Computed values

According to HSE06 on r²SCAN geometries, an O atom (of a hydroxyl; neighbours Ga at 1.88 Å (which has 4 O), Zn at 2.07 Å (4 O); H at 0.969 Å; 0.97 Å from the defect) at interstitial H (charge -1; as a hydroxyl; nearest metals Ga at 2.4 Å, Zn at 2.6 Å, In at 3.0 Å, Ga at 3.1 Å and Ga at 3.5 Å) in amorphous oxide with a metal composition of In:Ga:Zn = 1:2:1 (remark: such values missed their lab check; a learned potential made the glass; it may ionize in a larger cell; metals trap two of the electrons, and in HSE06 such forms are almost never as stable as charge +1; the sign means little, as η is near 1) has a ¹⁷O QCC (C_Q) of -6.82 MHz and a quadrupolar asymmetry parameter η_Q of 0.91.
According to LAK on r²SCAN geometries, an O atom (bonded to 2 In and 1 Ga at 1.82 to 2.05 Å) in amorphous oxide with a metal composition of In:Ga:Zn = 3:2:1 (defect-free, quenched sample 8) (remark: such values missed their lab check; a learned potential made the glass) has a ¹⁷O QCC (C_Q) of 4.12 MHz.
According to r2SCAN, an O atom (bonded to 2 Ga and 1 Zn; 3.31 Å from the defect) at an O vacancy holding one H (charge +1; as H on metal; the missing O was bonded to 3 Ga; nearest metals Ga at 1.8 Å, Ga at 1.8 Å, Ga at 2.0 Å, Zn at 2.9 Å and Ga at 3.0 Å) in a-GaZnO (Ga:Zn = 5:1) (remark: such values missed their lab check; a learned potential made the glass) has a ¹⁷O QCC (C_Q) of 4.48 MHz and a quadrupolar asymmetry parameter η_Q of 0.47.
According to r2SCAN, an O atom (bonded to 1 In and 2 Ga; 2.44 Å from the defect) at interstitial H (charge +1; as a hydroxyl; nearest metals Ga at 2.4 Å, Ga at 2.6 Å, Ga at 2.9 Å, Ga at 2.9 Å and In at 3.1 Å) in a-InGaO (In:Ga = 1:5) (remark: such values missed their lab check; a learned potential made the glass; includes a lasting rearrangement of the glass) has a ¹⁷O QCC (C_Q) of 4.55 MHz and a quadrupolar asymmetry parameter η_Q of 0.42.
According to HSE06 on r²SCAN geometries, an O atom (bonded to 4 In; 2.68 Å from the defect) at an O vacancy holding one H (charge +1; as H on metal; the missing O was bonded to 4 In; nearest metals In at 2.1 Å, In at 2.2 Å, In at 2.2 Å, In at 2.4 Å and In at 3.8 Å) in a-InZnO (In:Zn = 5:1) (remark: such values missed their lab check; a learned potential made the glass; includes a lasting rearrangement of the glass) has a ¹⁷O QCC (C_Q) of 2.79 MHz.
At the LAK on r²SCAN geometries level, an O atom (bonded to 3 In; 3.97 Å from the defect) at an O vacancy (charge +2; the missing O was bonded to 2 In and 1 Zn; nearest metals In at 2.4 Å, Zn at 2.6 Å, In at 2.8 Å, In at 3.0 Å and In at 3.1 Å) in a-InZnO (In:Zn = 2:1) (remark: such values missed their lab check; a learned potential made the glass) shows a ¹⁷O QCC (C_Q) of 4.09 MHz.
At the LAK on r²SCAN geometries level, an O atom (bonded to 2 Ga and 1 Zn; 2.75 Å from the defect) at interstitial H (charge -1; as H on metal; nearest metals Zn at 1.6 Å, Zn at 1.8 Å, Ga at 3.1 Å, Ga at 3.1 Å and Zn at 3.3 Å) in a-GaZnO (Ga:Zn = 1:1) (remark: such values missed their lab check; a learned potential made the glass; usually not the lowest form at this charge) shows a ¹⁷O QCC (C_Q) of 4.64 MHz.
At the LAK on r²SCAN geometries level, an O atom (bonded to 4 In; 3.78 Å from the defect) at an O vacancy holding one H (charge -1; as H on metal; the missing O was bonded to 1 In and 2 Zn; nearest metals Zn at 1.2 Å, In at 1.8 Å, Zn at 2.0 Å, Zn at 3.2 Å and Zn at 3.3 Å) in amorphous oxide with a metal composition of In:Ga:Zn = 2:1:3 (remark: such values missed their lab check; a learned potential made the glass; it may ionize in a larger cell; metals trap two of the electrons, and in HSE06 such forms are almost never as stable as charge +1) shows a ¹⁷O QCC (C_Q) of -3.03 MHz.